DFT results

Within DFT (PBEsol), FeCo9Pt2 [P3m1] (+3% biaxial strain in the (11-20) plane, other dimensions held) is found to have a mean distance to the nearest neighbour of 2.484 Å, a shortest distance from Fe to its first shell of neighbours of 2.531 Å and a longest distance from Fe to its first shell of neighbours of 2.730 Å. Within DFT (r2SCAN), Nb2VNi [#40] (uniaxial strain ∥ [010]: +1.6%, transverse dimensions constant) is found to have a mean distance to the nearest neighbour of 2.531 Å, a shortest distance from V to its first shell of neighbours of 2.459 Å and a longest distance from V to its first shell of neighbours of 3.081 Å. TiNi5 [#65] (under biaxial strain of +1.5% in the (001) plane, other dimensions fixed) was studied in DFT (r2SCAN), where its mean distance to the nearest neighbour equals 2.498 Å, its shortest distance from Ti to its first shell of neighbours equals 2.526 Å and its longest distance from Ti to its first shell of neighbours equals 2.551 Å. Within DFT (PBEsol), CoNiZnO4 [#74] (keeping the CoPdZnO4 lattice) is found to have a mean distance to the nearest neighbour of 1.945 Å and a mean distance from the Ni site to its 6 nearest neighbours of 2.014 Å. CoNi3Si4 [#26] (under biaxial strain of -4.5% in the (001) plane, other dimensions fixed) was studied in DFT (r2SCAN), where its mean distance to the nearest neighbour equals 2.209 Å, its shortest distance from Ni to its first shell of neighbours equals 2.217 Å and its longest distance from Ni to its first shell of neighbours equals 2.666 Å. Within DFT (r2SCAN), MgCuAgZn6 [Cm] (+1.5% biaxial strain in the (010) plane, other dimensions held) is found to have a mean distance to the nearest neighbour of 2.681 Å, a shortest distance from Mg to its first shell of neighbours of 2.759 Å and a longest distance from Mg to its first shell of neighbours of 2.908 Å. Within DFT (r2SCAN), Ag2TcFCl5 [#107] (keeping the K2TcFCl5 lattice) is found to have a mean distance to the nearest neighbour of 2.305 Å and a mean distance from the Ag site to its 12 nearest neighbours of 3.461 Å. Within DFT (PBEsol), MnPd2Sb [#225] (keeping the MnNi2Sb lattice) is found to have a mean distance to the nearest neighbour of 2.585 Å and a mean distance from the Pd site to its 8 nearest neighbours of 2.585 Å. Within DFT (r2SCAN), Co4AuSn5 [P4/mmm] (on the lattice of Co4AuGa5) is found to have a mean distance to the nearest neighbour of 2.518 Å and a mean distance from the Sn site to its first shell of neighbours of 2.494 Å. Within DFT (r2SCAN), ScPtAgAl [F-43m] (on the lattice of ScPtCuAl) is found to have a mean distance to the nearest neighbour of 2.713 Å and a mean distance from the Ag site to its 8 nearest neighbours of 2.713 Å. Ba3Sn2Ge2 [Immm] (on the lattice of Ba3Ga2Ge2) was studied in DFT (r2SCAN), where its mean distance to the nearest neighbour equals 2.967 Å and its mean distance from the Sn site to its 3 nearest neighbours equals 2.712 Å. calcium disilicide [#212] (keeping the SrSi2 lattice) was studied in DFT (r2SCAN), where its mean distance to the nearest neighbour equals 2.681 Å and its mean distance from the Ca site to its 8 nearest neighbours equals 3.276 Å. HfSn4Se10 [#164] (under biaxial strain of +1.5% in the (0001) plane, other dimensions fixed) was studied in r2SCAN+D3(BJ), where its mean distance to the nearest neighbour equals 2.718 Å, its shortest distance from Sn to its first shell of neighbours equals 2.725 Å and its longest distance from Sn to its first shell of neighbours equals 2.725 Å. Ti13Fe3 [#38] was studied in DFT (PBEsol) (remark: doubtful: the cells may differ in a second way, such as a distortion that only some of them made, so their differences needn't come from the stated change), where its mean distance to the nearest neighbour equals 2.562 Å, its lattice constant a equals 8.372 Å, its lattice constant b equals 6.502 Å, its lattice constant c equals 8.781 Å and its mean distance from the Ti site to its 12 nearest neighbours equals 2.807 Å. Within hybrid DFT (HSE06), Cs2Cu2ZrTe4 [C222] (-2.25% biaxial strain in the (001) plane, other dimensions held) is found to have a mean distance to the nearest neighbour of 2.931 Å, a shortest distance from Zr to its first shell of neighbours of 2.717 Å and a longest distance from Zr to its first shell of neighbours of 2.717 Å. carbon [#166] (uniaxial strain ∥ [0001]: +1%, transverse dimensions constant) was studied in r2SCAN+rVV10, where its mean distance to the nearest neighbour equals 1.418 Å, its shortest distance from C to its first shell of neighbours equals 1.418 Å and its longest distance from C to its first shell of neighbours equals 1.418 Å. V2RhCo [#123] (keeping the V2RhPt lattice) was studied in DFT (r2SCAN), where its mean distance to the nearest neighbour equals 2.630 Å and its mean distance from the Co site to its 12 nearest neighbours equals 2.637 Å. RaSr2RhO5 [#71] (keeping the BaSr2RhO5 lattice) was studied in DFT (r2SCAN), where its mean distance to the nearest neighbour equals 2.217 Å and its mean distance from the Ra site to its 10 nearest neighbours equals 2.940 Å. MnSn2O2Cl2 [#12] (UUD spin structure) was studied in rev-vdW-DF2, where its mean distance to the nearest neighbour equals 2.255 Å. NbSn2 [#70] (keeping the WSn2 lattice) was studied in DFT (r2SCAN), where its mean distance to the nearest neighbour equals 2.820 Å and its mean distance from the Nb site to its 10 nearest neighbours equals 2.852 Å. Pd2CuSn [Fm-3m] (on the lattice of Ni2CuSn) was studied in DFT (r2SCAN), where its mean distance to the nearest neighbour equals 2.564 Å and its mean distance from the Pd site to its 8 nearest neighbours equals 2.564 Å. CaCdC2O6 [R-3] (on the lattice of CaMgC2O6) was studied in DFT (r2SCAN), where its mean distance to the nearest neighbour equals 1.466 Å and its mean distance from the Cd site to its 6 nearest neighbours equals 2.216 Å. Rh2MnIn [#123] (120° spin-spiral state) was studied in DFT (PBEsol), where its mean distance to the nearest neighbour equals 2.649 Å. Within DFT (r2SCAN), Ag5Al4 [#71] (under biaxial strain of +2.4% in the (010) plane, other dimensions fixed) is found to have a mean distance to the nearest neighbour of 2.840 Å, a shortest distance from Al to its first shell of neighbours of 2.838 Å and a longest distance from Al to its first shell of neighbours of 3.002 Å.